Computed values

Crystal & Symmetry & Functional & Remark & Alloy formation enthalpy from the P4/nmm parent compounds Li$_2$TiGeO$_5$ and Li$_2$TiSiO$_5$ [meV atom⁻¹] \\
\hline
GeLi$_4$O$_{10}$SiTi$_2$ & P$\bar{4}$m2 & MACE-MPA-0 (machine-learned potential) & doubtful: the cell and its end members may not have kept one structure & 1.497 \\